DFT results

With AM05, we obtain for the (001) surface of SrAl2TiO6 (C2/c) (8.3 Å film) an electron affinity (EA) of 3.17 eV.
With r²SCAN, we obtain for Li<sub>4</sub>BaBi<sub>2</sub>(10-10) (R-3m) (7.0 Å film) (remark: doubtful: the cells may differ in a second way, such as a distortion that only some of them made, so their differences needn't come from the stated change) an electron affinity (EA) of 2.83 eV.
With SCAN, we obtain for a 2D sheet of CoTeI (P2<sub>1</sub>/m) (1 layer) an electron affinity (EA) of 4.15 eV.
Calculations on Rb<sub>2</sub>LiRhBr<sub>6</sub>(11-20) (P-3m1) (10.9 Å film) with HSE06 yield an electron affinity (EA) of 4.02 eV.
With PBEsol, we obtain for ordered Sn<sub>0.25</sub>Ge<sub>0.75</sub>(100) (C2) (16.7 Å film, hydrogen-capped) an electron affinity (EA) of 4.01 eV.
Calculations on the (001) surface of SnZnO2 (P-1) (22.2 Å film) with r²SCAN yield an electron affinity (EA) of 3.56 eV.
With HLE16, we obtain for o-hafnium(IV) oxide(110) (Pca2<sub>1</sub>) (10.9 Å film) an electron affinity (EA) of 3.10 eV. Measurements on HfO2 (phase not stated) find an electron affinity of 2.5 eV.
Calculations on ordered Cd<sub>0.8</sub>Hg<sub>0.2</sub>S<sub>0.6</sub>Te<sub>0.4</sub>(010) (Cm) (8.6 Å film) with HISS yield an electron affinity (EA) of 3.84 eV.